We ran HSE06 on the half-Heusler SnPdHf(111) surface (top layer Sn, then Pd, from the bulk band edges) and found that its ionisation energy is 4.30 eV. When the NiLa2BaO5(011) surface (space group Immm, no. 71) (top layer half a layer of Ba, then O, from the bulk band edges) is calculated with r2SCAN+U, the ionisation energy is 3.05 eV. When the (101) surface of RhAsO4 (space group I41md) (ending in O over RhO2, from the bulk band edges) is calculated with r2SCAN, the ionisation energy is 6.70 eV. We ran HSE06 on the W3Sr5O14(001) surface (space group Cc, no. 9) (top layer Sr, then Sr and O, from the bulk band edges) and found that its ionisation energy is 4.22 eV. When the (10-11) face of willemite (zinc orthosilicate) (top layer O (out of 3 O), then Zn, Si, O, Zn (out of ZnO) and 2 O, from the bulk band edges) is calculated with HSE06, the ionisation energy is 8.78 eV. We ran r2SCAN on the GdLa15O24(001) surface (space group C2, no. 5) (top layer LaO3, then 2 La, from the bulk band edges) and found that its ionisation energy is 4.44 eV. We ran HSE06 on the (001) surface of SrHfO3 (space group Pnma) (ending in 2 O over O, from the bulk band edges) and found that its ionisation energy is 7.11 eV. We ran r2SCAN on the PdSrF4(100) surface (space group I4/mcm, no. 140) (top layer 2 F, then SrPd, from the bulk band edges) and found that its ionisation energy is 6.54 eV. When the Ga2InAs3(101) surface (space group Cc, no. 9) (top layer As, then InGa2As, from the bulk band edges) is calculated with HSE06, the ionisation energy is 5.24 eV. When the AsS2(21-2) surface (space group P2_1, no. 4) (top layer S (out of AsS2), then S, half a layer of As4S6, S and As2S2, from the bulk band edges) is calculated with r2SCAN+rVV10, the ionisation energy is 5.74 eV. When the praseodymium aluminium borate(11-1) surface (space group C2/c, no. 15) (top layer O, then 2 O, from the bulk band edges) is calculated with r2SCAN (remark: 4f levels left out), the ionisation energy is 7.41 eV. We ran HSE06 on the (110) surface of CuAlSeS (space group Cc) (ending in Se over Al, from the bulk band edges) and found that its ionisation energy is 6.20 eV.